DFT results

- Si(110) surface whose outermost atoms are each bonded to one terminal H, ordered monolayer of the alkyne C6H10 (Si-H* + R-C≡CH → Si-CH=CHR*, R = butyl), packing density 3.19 molecules/nm², 2 per supercell: r²SCAN+rVV10 on rev-vdW-DF2 geometries (remark: not checked against measurements) reaction energy per molecule (from the uncoated surface and the gas, negative if favourable) -2.38 eV
- (101) surface of α-cristobalite SiO2 with 4.9 Q³ silanols per nm², reaction O-AlMe(OiPr)* + H2O → O-AlMe(OH)* + iPrOH (co-reactant's ligand exchange; following O-H* + AlMe2(OiPr) → O-AlMe(OiPr)* + CH4; the grafted Al is bonded to one O and one OH of the surface), computational cell spanning 1.63 nm^2: transition-state theory on rev-vdW-DF2//r²SCAN+rVV10 (remark: r2SCAN+rVV10 missed its lab check on barriers; the products lie above the transition state) log10 of the rate constant of crossing the barrier in s⁻¹ (from the adsorbed state, 100 °C) 10.3, log10 of the rate constant of crossing the barrier in s⁻¹ (from the adsorbed state, 200 °C) 10.6, log10 of the rate constant of crossing the barrier in s⁻¹ (from the adsorbed state, 300 °C) 10.8, log10 of the rate constant of crossing the barrier in s⁻¹ (from the adsorbed state, 400 °C) 10.9
- C-type yttrium(III) oxide, complex formed by aluminum incorporated on the yttrium sublattice and a native oxygen interstitial, charge 0, C1 symmetry, local vibrational mode: the highest of 2, mainly a stretch of O-O: DFT-r2SCAN share of the mode's kinetic energy (on an O 1.49 Å from the defect's O) 0.54, share of the mode's kinetic energy (on the defect's O) 0.45, angle of the motion from a ⟨110⟩ direction (for the defect's O) 9 degrees
- anatase titanium(IV) oxide, iron incorporated on the titanium sublattice, M_tot = 3 μ_B at q = +1, M_tot = 4 μ_B at q = 0: DD-r²SCAN (remark: the same atoms are lower as another defect; such values missed their lab check) relaxation energy (charge +1, from the geometry of charge 0) 0.90 eV, Huang Rhys factor (charge +1, from the geometry of charge 0) 15, effective phonon energy (charge +1, along the +1/0 configuration coordinate) 54 meV, relaxation energy (charge 0, from the geometry of charge +1) 1.10 eV, Huang Rhys factor (charge 0, from the geometry of charge +1) 17, effective phonon energy (charge 0, along the +1/0 configuration coordinate) 60 meV